Computed values

We ran DFT (PBEsol) on monoclinic Zr4CrCo3As4 [Pm] and found that its modulus of rigidity is 98 GPa and its elastic modulus is 249 GPa.
We ran r2SCAN+rVV10 on BaTi(BO3)2 [P63/m] and found that its heat of formation is -3.1 eV atom⁻¹.
We ran r2SCAN+rVV10 on monoclinic WRh3As5 [P2_1] and found that its density ρ is 9.78 g/cm^3, its decomposition energy (negative if stable) is 106 meV per atom, its energy of cohesion is 4.98 eV atom⁻¹ and its D(EF) is 0.22 per eV per atom.
We ran r2SCAN+D4 on rhombohedral Bi2Sb2S3 [R-3m] and found that its density ρ is 6.42 g/cm^3, its decomposition energy (negative if stable) is 35 meV per atom and its D(EF) is 0.03 per eV per atom.
We ran GW (G₀W₀@r2SCAN) on distorted perovskite SrHfS3 (start: r²SCAN) and found that its calculated band-gap energy is 1.9 eV.
We ran r2SCAN+rVV10 on 1T-VS2 and found that its heat of formation is -1.0 eV atom⁻¹.
We ran DFT (r2SCAN) on monoclinic GaNbO3 [P2_1/m] and found that its volume per atom is 16 Å^3/atom.
When Nb2Se [C2/m] is calculated with DFT (r2SCAN), the modulus of rigidity is 59 GPa and the elastic modulus is 154 GPa.
We ran r2SCAN+rVV10 on the (20-25) rhombohedral KZr3F13 surface [R-3m] and found that its E_surf is 0.4 J m-2.
We ran r2SCAN+rVV10 on monoclinic YRuClO6 [P2_1/c] and found that its volume per atom is 15 Å^3/atom.
We ran DFT (r2SCAN) on trigonal CuFePtCr2Te4 [P3m1] (remark: the magnetic order is undecided) and found that its net magnetization is 0.4 μB per atom.
When monoclinic Bi2CuCoO6 [Cm] is calculated with r2SCAN+U+rVV10, the net magnetization is 0.0 μB per atom.
When rhombohedral Eu3Cu2Se4 [R-3m] is calculated with DFT (r2SCAN), the density ρ is 6.91 g/cm^3, the decomposition energy (negative if stable) is 63 meV per atom, the energy of cohesion is 4.29 eV atom⁻¹ and the D(EF) is 0.12 per eV per atom.
We ran DFT (r2SCAN) on tetragonal Ni6AlSi [P4/mmm] and found that its bulk modulus B0 is 220 GPa.
We ran r2SCAN+rVV10 on orthorhombic MgZnBeS3 [Pna2_1] and found that its density ρ is 2.92 g/cm^3, its decomposition energy (negative if stable) is 49 meV per atom and its energy of cohesion is 4.02 eV atom⁻¹.
When inverse spinel NiFe2O4 [P4_122] is calculated with r2SCANh, the calculated band-gap energy is 2.4 eV.
We ran DFT (r2SCAN) on Cr2P [Pnnm] and found that its bulk modulus B0 is 89 GPa.
We ran DFT (r2SCAN) on monoclinic Ti4Si [C2/m] and found that its density ρ is 4.51 g/cm^3, its decomposition energy (negative if stable) is 32 meV per atom, its energy of cohesion is 5.08 eV atom⁻¹ and its D(EF) is 0.60 per eV per atom.
When the (111) surface of Co2NiB2 [Cmmm] is calculated with DFT (r2SCAN), the work function φ is 5.1 eV.
When tetragonal LaFe2Ge2 [I4/mmm] is calculated with DFT (r2SCAN), the density ρ is 7.18 g/cm^3, the decomposition energy (negative if stable) is 43 meV per atom, the energy of cohesion is 4.64 eV atom⁻¹ and the D(EF) is 0.55 per eV per atom.
When monoclinic ZrSnS4 [P2/m] is calculated with r2SCAN+rVV10, the heat of formation is -1.1 eV atom⁻¹.
We ran r2SCAN+U+rVV10 on monoclinic BiCoGeO5 [Pm] and found that its density ρ is 7.47 g/cm^3 and its decomposition energy (negative if stable) is 135 meV per atom.
We ran DFT (r2SCAN) on orthorhombic V9InSn2 [Cmcm] and found that its heat of formation is -0.1 eV atom⁻¹.
When the (221) cubic Be4SiN4 surface [P-43m] is calculated with DFT (r2SCAN) (remark: may be polar), the E_surf is 2.2 J m-2.
We ran SCAN on CsAlSe2 [C2/c] and found that its net magnetization is 0.0 μB per atom.
When chi-WCo3 is calculated with DFT (r2SCAN), the density ρ is 13.02 g/cm^3, the decomposition energy (negative if stable) is 88 meV per atom, the energy of cohesion is 5.45 eV atom⁻¹ and the D(EF) is 0.67 per eV per atom.
When monoclinic Pd2AuGaO5 [P2_1/m] is calculated with DFT (r2SCAN), the volume per atom is 12 Å^3/atom.
When Sr2La2Mn3AlSi4B12 [C2] is calculated with DFT (r2SCAN), the net magnetization is 0.0 μB per atom.
We ran DFT (r2SCAN) on rhombohedral MgCuZn3 [R-3m] and found that its volume per atom is 15 Å^3/atom.
We ran r2SCAN+rVV10 on orthorhombic ScIn3Se6 [Pmm2] and found that its heat of formation is -1.0 eV atom⁻¹.
When monoclinic Tc2ZnSi3 [C2/c] is calculated with DFT (r2SCAN), the heat of formation is -0.5 eV atom⁻¹.
When CaVC [P4/nmm] is calculated with DFT (r2SCAN), the net magnetization is 0.0 μB per atom.